Computed values

Ca on Ga's site next to a vacancy of Ga in β-Ga2O3 in C2/m (charge -1, spin 1/2, on the Ga site with 4 O at a mean 1.84 Å and the Ga site with 6 O at a mean 2.00 Å, about C1 symmetry, nucleus: Ga with 4 O at 1.83 to 1.85 Å, 3.96 Å from the atom with the most spin) was studied in r2SCAN on HSE06 geometries (remark: the isotropic part lacks core polarization; in a test radical the isotropic part was over 25% off the all-electron value), where its ⁶⁹Ga isotropic hyperfine coupling equals 6.03 MHz and its ⁶⁹Ga anisotropic hyperfine parameter b (A∥ = a + 2b) equals 1.15 MHz.

Within HSE, Si at the Ga position adjacent to Li at the Ga position (SiGa–LiGa) in wurtzite GaN (charge 0, spin 1/2, about Cs symmetry, nucleus: Ga with 4 N at 1.93 to 1.95 Å, 1.94 Å from the atom with the most spin) (remark: the isotropic part lacks core polarization) is found to have a ⁶⁹Ga isotropic hyperfine coupling of -95.3 MHz and a ⁶⁹Ga anisotropic hyperfine parameter b (A∥ = a + 2b) of -0.83 MHz.

Within DD-PBE0 on HSE06 geometries, N on P's site next to a vacancy of Ga in zinc-blende GaP in F-43m (charge -1, spin 1, about C3v symmetry, nucleus: Ga with 4 P at 2.36 to 2.37 Å, 4.64 Å from the atom with the most spin, mean of 3 alike) (remark: the isotropic part lacks core polarization) is found to have a ⁶⁹Ga isotropic hyperfine coupling of -4.71 MHz and a ⁶⁹Ga anisotropic hyperfine parameter b (A∥ = a + 2b) of -0.13 MHz.

Ta at the Zr position adjacent to Ga at the Zr position (TaZr–GaZr) in monoclinic ZrO$_2$ in P2$_1$/c, #14 (charge +1, spin 1/2, about C1 symmetry, nucleus: Ga with 6 O at 1.91 to 2.15 Å, part of the defect, 2.15 Å from the atom with the most spin) was studied in r2SCAN on HSE06 geometries (remark: a lower, rearranged state exists; the isotropic part lacks core polarization; in a test radical the isotropic part was over 25% off the all-electron value), where its ⁶⁹Ga isotropic hyperfine coupling equals -45.6 MHz and its ⁶⁹Ga anisotropic hyperfine parameter b (A∥ = a + 2b) equals -0.97 MHz.

Ga at the Al position adjacent to C at the Al position (GaAl–CAl) in sapphire (Al$_2$O$_3$) (charge 0, spin 1/2, about C1 symmetry, nucleus: Ga with 6 O at 1.79 to 2.23 Å, part of the defect, 3.18 Å from the atom with the most spin) was studied in HSE (remark: this charge is never the stable one; the isotropic part lacks core polarization), where its ⁶⁹Ga isotropic hyperfine coupling equals 62.3 MHz and its ⁶⁹Ga anisotropic hyperfine parameter b (A∥ = a + 2b) equals 3.17 MHz.

Ga at the Mg position (GaMg) in periclase (MgO) (charge 0, spin 1/2, about Oh symmetry, nucleus: Ga with 6 O at 2.16 to 2.19 Å, part of the defect and with the most spin) was studied in r2SCAN on HSE06 geometries (remark: this charge is never the stable one; the isotropic part lacks core polarization; in a test radical the isotropic part was over 25% off the all-electron value), where its ⁶⁹Ga isotropic hyperfine coupling equals 8013 MHz and its ⁶⁹Ga anisotropic hyperfine parameter b (A∥ = a + 2b) equals 0.00 MHz.

Within PBEsol on HSE06 geometries, Mn on Ga's site in zinc-blende GaAs in F-43m (charge 0, spin 2, about C3v symmetry, nucleus: Ga with 4 As at 2.44 to 2.46 Å, 4.01 Å from the atom with the most spin, mean of 3 alike) (remark: the isotropic part lacks core polarization) is found to have a ⁶⁹Ga isotropic hyperfine coupling of 21.6 MHz and a ⁶⁹Ga anisotropic hyperfine parameter b (A∥ = a + 2b) of 0.77 MHz.

Within HSE, Li on Zn's site next to Mg on Zn's site in InGaZnO4 in P2/m (Ga and Zn ordered in rows, charge +1, spin 1, about Cs symmetry, nucleus: Ga with 5 O at 1.87 to 2.12 Å, 1.92 Å from the atom with the most spin, mean of 2 alike) (remark: the isotropic part lacks core polarization) is found to have a ⁶⁹Ga isotropic hyperfine coupling of -41.2 MHz and a ⁶⁹Ga anisotropic hyperfine parameter b (A∥ = a + 2b) of -0.60 MHz.